First-principles data

Formula & Space group & Case & Theory & Remark & Result \\
\hline
CuO$_2$F & C222$_1$ & - & r²SCAN+rVV10 & without LO-TO splitting & highest zone-center phonon 1192 cm⁻¹ \\
Bi$_4$Sc$_5$Se & I4/mmm & - & DFT-r2SCAN & - & plasma energy (a) 2.9 eV; plasma energy (c) 1.8 eV \\
Cu$_3$KTe$_2$ & C2/m & holes & HSE06+SOC & - & highest power factor over relaxation time (300 K) 12 ×10¹⁰ W/(m K² s); highest power factor over relaxation time (600 K) 23 ×10¹⁰ W/(m K² s); highest power factor over relaxation time (900 K) 33 ×10¹⁰ W/(m K² s) \\
Sc2Se3 & R-3m & at 300 K & r²SCAN+rVV10 & - & cubic forces at classical thermal displacements percent of harmonic 20; four phonon percent of heat carrying phonons scattering 6; tunnelling percent of conductivity 2 \\
AlGaZnSe$_4$ & I-4 & - & DFT-r2SCAN & without LO-TO splitting & highest zone-center phonon 363 cm⁻¹ \\
SnCdAg$_2$S$_4$ & Pm & holes & r²SCAN+SOC & The undoped crystal's own electrons and holes change the coefficient by 10 μV/K or more up to 10²⁰ per cm³ at 300 K, up to 10²⁰ at 600 K and up to 10²⁰ at 900 K, and the second set's often at heavier doping and lower temperature too. Those values, of which some even have their sign reversed, hang on the gap, and on giving electrons and holes the same relaxation time. r2SCAN can close a real gap. HSE06 gives these bands a gap of 0.41 eV & Seebeck coefficient at 300 K (doping 1e+18 per cm³) -17 μV/K; Seebeck coefficient at 300 K (doping 1e+19 per cm³) 48 μV/K; Seebeck coefficient at 300 K (doping 1e+20 per cm³) 122 μV/K; Seebeck coefficient at 300 K (doping 1e+21 per cm³) 48 μV/K \\
SnCs & P-43n & - & DFT-r2SCAN & - & highest phonon frequency 194 cm-1; mean phonon frequency 68 cm-1; Debye temperature of the mean phonon frequency 131 K; widest phonon gap 50 cm-1; zero point energy 12.7 meV/atom; isochoric specific heat at 298 K 0.196 J/(g K) \\
Ba2ScGaTe5 & Cmc21 & - & r²SCAN+rVV10 and r²SCAN & - & largest clamped film e31f 0.39 C/m²; largest harvesting figure 1.1 GPa \\
ZrNi$_2$Sb & P6$_3$/mmc & - & DFT-r2SCAN & - & plasma energy (a) 3.6 eV; plasma energy (c) 1.8 eV \\
Sn$_3$NiBa & I4mm & - & DFT-r2SCAN & - & vibrational free energy (50 K) 20 meV/atom; vibrational free energy (100 K) 14 meV/atom; vibrational free energy (200 K) -13 meV/atom; vibrational free energy (298 K) -52 meV/atom; vibrational free energy (600 K) -214 meV/atom; vibrational free energy (1000 K) -490 meV/atom \\
PdPb$_2$Br$_6$ & P2$_1$/c & electrons as charge carriers & HSE06+SOC & - & Seebeck coefficient at 600 K (doping 1e+18 per cm³) -718 μV/K; Seebeck coefficient at 600 K (doping 1e+19 per cm³) -520 μV/K; Seebeck coefficient at 600 K (doping 1e+20 per cm³) -322 μV/K; Seebeck coefficient at 600 K (doping 1e+21 per cm³) -124 μV/K \\
ordered Sc$_{0.5}$Al$_{0.5}$N & Pmc2$_1$ & holes & r²SCAN+SOC & - & Seebeck coefficient at 600 K (doping 1e+18 per cm³) 671 μV/K; Seebeck coefficient at 600 K (doping 1e+19 per cm³) 474 μV/K; Seebeck coefficient at 600 K (doping 1e+20 per cm³) 285 μV/K; Seebeck coefficient at 600 K (doping 1e+21 per cm³) 140 μV/K \\
BiYO$_4$ & P2/c & 300 K & DFT-r2SCAN & - & cubic forces at classical thermal displacements percent of harmonic 16; four phonon percent of heat carrying phonons scattering 7; tunnelling percent of conductivity 10 \\
CsCl-type RhSc & - & electrons as charge carriers & r²SCAN+SOC & The undoped crystal's own electrons and holes change the coefficient by 10 μV/K or more up to 10²¹ per cm³ at 300 K, up to 10²¹ at 600 K and up to 10²¹ at 900 K, and the second set's often at heavier doping and lower temperature too. Those values hang on the overlap, and on giving electrons and holes the same relaxation time & Seebeck coefficient at 300 K (doping 1e+18 per cm³) -2 μV/K; Seebeck coefficient at 300 K (doping 1e+19 per cm³) -2 μV/K; Seebeck coefficient at 300 K (doping 1e+20 per cm³) -3 μV/K; Seebeck coefficient at 300 K (doping 1e+21 per cm³) -4 μV/K \\
V$_2$CAs & P6$_3$/mmc & - & DFT-r2SCAN & - & nearest neighbours (V–C) 2.07 Å; nearest neighbours (V–As) 2.53 Å \\
GeP3 & R-3m & holes & HSE06+SOC & - & Seebeck coefficient at 300 K (doping 1e+18 per cm³) 2 μV/K; Seebeck coefficient at 300 K (doping 1e+19 per cm³) 2 μV/K; Seebeck coefficient at 300 K (doping 1e+20 per cm³) 2 μV/K; Seebeck coefficient at 300 K (doping 1e+21 per cm³) 2 μV/K \\
ordered CuGaSe$_{0.5}$S$_{1.5}$ & C2 & - & DFT-r2SCAN & - & highest phonon frequency 378 cm-1; highest longitudinal phonon frequency at gamma 378 cm-1; mean phonon frequency 201 cm-1; Debye temperature of the mean phonon frequency 386 K; widest phonon gap 42 cm-1; zero point energy 37.4 meV/atom \\
LaMnOSe2 & C2/m & - & DFT-r2SCAN & - & vibrational free energy (50 K) 33 meV/atom; vibrational free energy (100 K) 29 meV/atom; vibrational free energy (200 K) 10 meV/atom; vibrational free energy (298 K) -19 meV/atom; vibrational free energy (600 K) -152 meV/atom; vibrational free energy (1000 K) -387 meV/atom \\
ordered Cd$_{0.5}$Zn$_{0.5}$Se & Pmn2$_1$ & - & HSE06+SOC & - & undoped carriers of each sign (900 K) 3e+14 per cm³ \\
SnAu$_2$BaS$_4$ & I222 & electrons as charge carriers & HSE06+SOC & - & Seebeck coefficient at 300 K (doping 1e+18 per cm³) -377 μV/K; Seebeck coefficient at 300 K (doping 1e+19 per cm³) -189 μV/K; Seebeck coefficient at 300 K (doping 1e+20 per cm³) -56 μV/K; Seebeck coefficient at 300 K (doping 1e+21 per cm³) -39 μV/K \\
Ir2ZnB2 & I4/mmm & - & DFT-r2SCAN & - & resistivity rise at 300 K 0.40 % per K; resistivity at 77 K 1.7 μΩ cm; resistivity of 8nm wire along best of three axes at 300 K 28 μΩ cm; current weighted mean free path at 300 K 40 nm; Drude lifetime at 300 K 56 fs; electronic thermal conductivity by Wiedemann Franz at 300 K 70 W/(m K) \\
SrP$_8$N$_{14}$ & Cmcm & - & DFT-r2SCAN & - & vibrational free energy (50 K) 115 meV/atom; vibrational free energy (100 K) 115 meV/atom; vibrational free energy (200 K) 110 meV/atom; vibrational free energy (298 K) 102 meV/atom; vibrational free energy (600 K) 48 meV/atom; vibrational free energy (1000 K) -72 meV/atom \\
RhNaRb$_2$H$_6$ & P-3m1 & 300 K & DFT-r2SCAN & - & frequency below which heat is carried (50%) 42 cm-1; frequency below which heat is carried (90%) 117 cm-1 \\
Ni$_5$O$_8$ & C2/m & 300 K & r²SCAN+U & - & median speed (heat carriers along the worst direction) 2.5 km/s; median lifetime (heat carriers along the worst direction) 40 ps \\